r2SCAN+rVV10 run on Bi2Pb2Te5 (space group P-3m1) finished: bulk modulus = 34 GPa
DFT (r2SCAN) run on Pd3S8 (space group R-3), (6-2-45) surface (remark: perhaps lowered by a distortion) finished: surface energy = 0.4 J m⁻²
HSEsol run on BeCl32Mg3Tl24 (space group Pm-3m) finished: heat of formation = -1.2 eV per atom
DFT (r2SCAN) run on Ir4Mg3Ta (space group Im-3m) finished: Wulff-shape surface energy Σγ_hkl A_hkl/ΣA_hkl = 2.30 J m⁻², flatness of the Wulff construction = 1, elongation of the equilibrium crystal habit = 1, degree of sphericity of the equilibrium crystal habit = 0.95, E_f of a 5 nm nanoparticle = -0.303 eV per atom
DFT (r2SCAN) run on GeHf4O32Sr23 (space group Cmmm), NSP calculation finished: heat of formation = -3.1 eV per atom
GW (G0W0@r2SCAN) run on olivine-type Mg2S4Si finished: theoretical VBM–CBM gap = 4.9 eV
hybrid DFT (HSE06) run on ClHg27S26 (space group F-43m) finished: net magnetization = 0.0 μB per atom
DFT (r2SCAN) run on Mo4Nb2W3 (space group P-3m1) finished: calculated density = 12.80 g/cm^3, ΔE vs. competing phases = -1 meV/atom, cohesive energy per atom = 6.68 eV per atom, electronic density of states at the Fermi level N(E_F) = 0.43 per eV per atom
r2SCAN+U run on CoGa7Mo8O32 (space group Fmm2) finished: atomic volume = 11 Å³ per atom
DFT (r2SCAN) run on Al3Sb3Zr10 (space group P-62m) finished: bulk modulus = 113 GPa
DFT (r2SCAN) run on GeO4Zr (110) (space group P-421m) finished: surface energy = 0.9 J m⁻²
DFT (LDA) run on BaIn2Sb4 (space group Pnma), compare: mixture finished: DFT-LDA atomic volume = 30.74 Å³ per atom, formation energy in the local density approximation = -0.393 eV per atom
DFT (r2SCAN) run on IrSiY (100) (space group P213) finished: surface energy = 1.7 J m⁻²
hybrid DFT (HSE06) run on Mg2MnNb2O8 (space group C2/c) finished: theoretical VBM–CBM gap = 3.6 eV
r2SCAN+rVV10 run on Ag7Ba8F8LiTe8 (space group I-4m2) finished: net magnetization = 0.0 μB per atom
r2SCAN+U run on NiTa2O6 (space group P42/mnm) finished: calculated density = 8.41 g/cm^3, ΔE vs. competing phases = -35 meV/atom